DFT results

monoclinic ZrO2, H_{i}–Cl_{O} center, charge +1, spin 1/2, on the O site with 3 Zr at a mean 2.09 Å, about C1 symmetry, nucleus: Cl with 3 Zr at 2.44 to 2.64 Å and 4 O at 2.65 to 2.81 Å, part of the defect, 2.44 Å from the atom with the most spin by r2SCAN on HSE06 geometries (remark: this charge is never the stable one; the isotropic part lacks core polarization; in a test radical the isotropic part was over 25% off the all-electron value) → a_iso(³⁵Cl) -1.75 MHz, anisotropic ³⁵Cl hyperfine parameter b (A∥ = a + 2b) 0.80 MHz